DFT results

trigonal Cd2Hg2TeSe3 [P3m1] by PBEsol -> E_mix (ref. CdHgTe2 and CdHgSe2, both P3m1) 5.731 meV atom⁻¹